Simulation summary

With HSE06-D3(BJ)//r²SCAN+rVV10, we obtain for the reaction O-[C3H9Si]* + InMe3 → O-InMe2* + [C3H9Si]Me (InMe3 = trimethylindium) at a full inhibitor layer of (dimethylamino)trimethylsilane (bound by SiMe3(NMe2) + H* → SiC3H9* + C2H7N; 2.5 per nm²) on amorphous HfO2 with 6.7 OH per nm² (1.19 nm² cell) (remark: not checked against measurements; one patch of a glass that a learned potential made) an energy change of reaction from isolated reactants to adsorbed products of -1.04 eV and a reaction energy from the separated reactants to the separated products of -0.38 eV.
Calculations on the reaction [CH3O]* + Mo(cht)(CO)3 → [CH3O]Mo(cht)(CO)2* + CO (Mo(cht)(CO)3 = tricarbonyl(cycloheptatriene)molybdenum) at a full inhibitor layer of trimethoxy(propyl)silane (bound by Si(nPr)(OMe)3 → SiC5H13O2* + CH3O*; 1.7 per nm²), less one molecule per cell, on pristine TiN(100) (1.78 nm² cell) with optB88-vdW//r²SCAN+rVV10 (remark: not checked against measurements; a spectator ligand has slipped on or left its metal) yield an energy change of reaction from isolated reactants to adsorbed products of -0.83 eV.